First-principles data

formula; space group; system; theory; remark; result
ordered Hf0.5Zr0.5O2; Pc; yttrium dopant on a hafnium site adjacent to a gallium dopant on a hafnium site, polar orthorhombic phase, Hf and Zr in alternate (001) planes, charge -1, spin 1/2, about C1 symmetry, nucleus: Ga with 6 O at 1.95 to 2.10 Å, part of the defect, 1.95 Å from the atom with the most spin; DD-PBE0 on HSE06 geometries; "a lower, rearranged state exists; the sign means little, as η is near 1"; quadrupole coupling eQVzz/h of ⁶⁹Ga -13.7 MHz
fluorinated hexagonal La2O3(0001), with 15.0 F per nm²; -; band of the antisymmetric La-O stretch of O bonded to three La (one mode per cell), cell area 1.2 nm²; r²SCAN+rVV10; one of several forms of this termination; "mean length of the stretching bonds 2.340 Å; Cartesian force constant between the bond's two atoms (along the bond) 3.9 eV/Å²; share of the named motion in the band 69 %"
H interstitial near the amorphous SiO2/monolayer MoS2 interface; -; monolayer MoS2, 0.4 Å from interface 2, O CN = 1 at q = +1, S CN = 1 at q = -1; HSE06+D3(BJ); one site in one model; "net spin moment (charge state +1) 0.00 μB; length of the H atom's shortest bond, to O (charge state +1) 1.004 Å; intrinsic atomic orbital (IAO) charge of the H atom (charge state +1) 0.39 e"
mono-F-terminated Si(100)-(2×1) (one F bonded to each dimer atom); -; "etch step (*Si)2(*SiF)GeF + HF(g) → (*Si)2GeF2 + *SiHF (HF breaking the Ge-Si dimer bond; Ge in place of the reacting Si atom), 1.18 nm² surface cell"; transition-state theory on r²SCAN+rVV10; this method missed its lab check on barriers; "log10 of the rate constant of crossing the barrier in s⁻¹ (from the adsorbed state, 25 °C) -15.0; log10 of the rate constant of crossing the barrier in s⁻¹ (from the adsorbed state, 250 °C) -3.0; log10 of the rate constant of crossing the barrier in s⁻¹ (from the adsorbed state, 600 °C) 3.4"
zinc-blende gallium phosphide; F-43m; copper dopant on a gallium site, charge 0, spin 1, about C3v symmetry, nucleus: Ga with 4 P at 2.34 to 2.37 Å, 3.9 Å from the atom with the most spin, mean of 3 alike; DD-PBE0 on HSE06 geometries; sensitive to the k-mesh; net spin on the atom (in its Voronoi cell) 0.001 electrons
Pca2₁ HfO2 with La on 6.25% and Nb on 6.25% of the cation sites; -; (001)-oriented film at -2% biaxial strain, single Hf28La2Nb2O64 special quasirandom structure, lowest unconstrained polarization-switching path found for 32 formula units; r2SCAN; not checked against measurements; switching barrier 31.2 meV per formula unit
beta-Ga2O3; C2/m; vanadium (V, which isn't a vacancy) on Ga's site, in its lowest form at each charge; DD-r²SCAN; not checked against measurements; relaxation volume (charge 0) 1.9 Å³
wurtzite gallium nitride; -; interstitial gallium adjacent to a phosphorus dopant on a nitrogen site, charge +3, Cs symmetry, local vibrational mode: the 3rd highest of 3, in a phonon gap; r2SCAN; -; "share of the mode's kinetic energy (on the defect's P) 0.70; share of the mode's kinetic energy (on a Ga 2.28 Å from the defect's P, the higher in share of 2 such) 0.11; share of the mode's kinetic energy (on a Ga 2.28 Å from the defect's P, the lower in share of 2 such) 0.10; angle of the motion from the c axis (for the defect's P) 90 degrees"
gaseous ZrH3; -; name: zirconium trihydride; r²SCAN-D4//ωB97X-D3(BJ); a ground state's spin is unsure; adiabatic electron affinity 0.82 eV
hydroxylated anatase TiO2(001), with 4.7 terminal OH per nm²; -; "reaction O-H* + O-TiF3* → (O)2TiF2* + HF (later ligand exchange; following O-H* + TiF4 → O-TiF3* + HF; the grafted Ti is bonded to one O and one OH of the surface), 1.28 nm² cell"; r²SCAN+rVV10; not checked against measurements; "reaction energy (to the separated products) 0.93 eV; reaction energy (to the adsorbed products, before desorption) 0.51 eV; desorption energy of the gaseous product 0.42 eV"
Ta diffusing along a symmetric Σ5 (310)[001] tilt boundary in BCC molybdenum; -; -; RPBE; "the same calculation in r2SCAN missed its lab check; may depend on the cell's width"; "migration barrier of the Ta interstitial or interstitialcy (along [001]) 1.11 eV; migration barrier of the Ta interstitial or interstitialcy (along [1-30]) 1.96 eV"
a Ga dangling bond (backed by two As and one O) near the interface of Al2O3 on cation-terminated In0.5Ga0.5As(001); -; 0.5 Å into the In0.5Ga0.5As from interface 1, the upper cation-terminated (001) face of In0.5Ga0.5As against Al2O3, total charge 0, reaction: Ga-H + H2O → Ga-OH + H2; HSE06; "one path at one site in one model; the products have a lower arrangement; not checked against measurements"; "reverse barrier 1.11 eV; reaction energy (final less initial state) 0.08 eV"
hexafluorobutadiene on a clean Ta(110) surface; -; undissociated, 0.81 molecules/nm²; vdW-DF2; "the same calculation in r2SCAN+rVV10 missed its lab check; at best metastable, as a reacted form is lower in r2SCAN+rVV10"; adsorption energy (negative if bound) -0.36 eV
w-aluminum nitride; -; vacancy on the aluminum sublattice adjacent to a scandium dopant on an aluminum site, total magnetization (μB): 3 for q = 0, 2 for q = -1; DD-r²SCAN; "the spin is unsure; such values missed their lab check"; "emission width at 0 K (electron capture at charge 0) 0.50 eV; emission width at 0 K (hole capture at charge -1) 0.40 eV"
dissociation of adsorbed MoOCl4 into adsorbed MoCl4 and O on H-covered, Si-terminated tetragonal MoSi2(112) (7.3 H nm⁻²); -; surface cell area 1.24 nm²; RPBE//rev-vdW-DF2; "the barrier may be too high, as the path starts above the reactants' lowest state; the surface itself rearranges; the layer rearranges into a higher form than its reference, and a lower one may exist; any barrier to entering the layer is left out"; energy of the transition state relative to the gas-phase reactant 0.89 eV
monoclinic BiSbTe3; P2/m; cobalt dopant on a bismuth site, atomically ordered alloy; r²SCAN+rVV10; -; "Bader charge of the Co atom (defect charge -1) 0.63 e; Bader charge of the Co atom (defect charge -2) 0.42 e"
Mg-for-N substitution at one site 4.8 Å below the N-terminated epsilon-TaN(10-11) surface; -; -; RPBE on rescaled rev-vdW-DF2 geometries; "the same calculation in rev-vdW-DF2 missed its lab check on pure metals; metastable, as a structure with a displaced host atom lies over 1 eV lower"; substitution energy (Mg taken from solid Mg, N returned to gaseous NH3 minus 3/2 H2) 9.29 eV
amorphous In-Ga-O with In:Ga = 2:1; -; "In atom (neighbours O at 2.12, 2.17, 2.20, 2.23 and 2.48 Å; H at 1.83 Å; nearest metal In at 3.23 Å; 1.83 Å from the defect) at interstitial H (charge -1; as H on metal; nearest metals In at 1.8 Å, In at 2.0 Å, In at 3.0 Å, In at 3.4 Å and Ga at 3.5 Å)"; HSE06 on r²SCAN geometries; "such values missed their lab check, which had only other elements; a learned potential made the glass; usually not the lowest form at this charge; includes a lasting rearrangement of the glass"; "quadrupole coupling C_Q of ¹¹⁵In 226 MHz; field-gradient asymmetry η 0.82"
amorphous In-Ga-O with In:Ga = 1:2; -; "O atom (bonded to 1 In and 2 Ga; 3.85 Å from the defect) at interstitial H (charge -1; as a hydroxyl; nearest metals Ga at 2.3 Å, In at 2.5 Å, In at 2.5 Å, In at 2.8 Å and Ga at 3.1 Å)"; LAK on r²SCAN geometries; "such values missed their lab check; a learned potential made the glass; metals trap two of the electrons, and in HSE06 such forms are almost never as stable as charge +1; includes a lasting rearrangement of the glass"; quadrupole coupling C_Q of ¹⁷O -5.11 MHz
bare CoSi2(111), ending in a Si-Co-Si trilayer; -; "surface Co atom (bonded to 7 Si, and to P of the adsorbate; 0.2 Å below the adsorbate-free surface's top heavy atom) beside intact adsorbed PCl3, coverage 0.91 per nm²"; r²SCAN ΔSCF on r²SCAN+rVV10 geometries; "its lab check passed, but had no case like this; its calibration, in a metal, may not carry over; at best metastable, as a reacted form is lower"; core-level Co 2p3/2 binding energy (from the Fermi level, calibrated to one measured line) 778.74 eV
a-Al2O3 on a-InGaZn4O7; -; "O atom (bonded to 3 Al at 1.73 to 1.82 Å; 3.3 Å from the defect's centre; 4.1 Å into the amorphous Al2O3 from the interface) at an O vacancy with 2 N in place of 2 O beside it (charge +5; spin moment 1 μB; 0.9 Å into the amorphous Al2O3 from the interface) in a stack"; PBEsol ΔSCF on HSE06 geometries; "atoms' shifts narrowly missed their lab check; one small model of the interface; the mean of any spin-split line; includes a wider rearrangement of the stack; atoms move off their sites"; core-level O 1s binding-energy shift (relative to the same atom without the defect) 2.38 eV
pristine (110) face of RuO2; -; ordered monolayer of the sulfonic acid C8H18O3S (R-SO3H → RSO3* + H*, R = octyl, H* on a surface anion), 5.1 molecules/nm², 2 per cell; rev-vdW-DF2; "this kind of calculation missed its lab check; r2SCAN+rVV10's magnetism here may be an artefact; not every molecule is bonded to the surface; protons moved, so the layer isn't quite the equation's product; without spin, though the layer may be magnetic"; monolayer thickness (from the uncoated surface's top atom to the molecules', not counting H) 11.8 Å
reconstructed, unterminated β-Si3N4(0001) slab; -; one impact of a neutral 50 eV Ar atom, θ = 30°, impact parameters 0.99 Å to N at 1.7 Å below the top and 1.98 Å to Si at 1.9 Å below the top, T = 0 K, depth z positive into the slab from the highest host atom, z < 0 above it; r²SCAN molecular dynamics; one trajectory, not a mean; "depth of the projectile (at 29.4 fs) 1.14 Å; depth of the projectile (at 30.5 fs) 1.20 Å; depth of the projectile (at 63.5 fs) 1.69 Å; depth of the projectile (at 130.8 fs) 0.77 Å; depth of the projectile (at 176.8 fs) -0.99 Å; depth of the projectile (at 215.7 fs) -2.84 Å"
cubic ordered In0.75Al0.25As; P-43m; bismuth dopant on an aluminum site, ordered structure, atoms exchanged with the bulk elements; r²SCAN+rVV10 with HSE06 band edges; not checked against measurements; "formation energy with Fermi level in mid gap 2.19 eV; most stable charge with Fermi level in mid gap 1 e"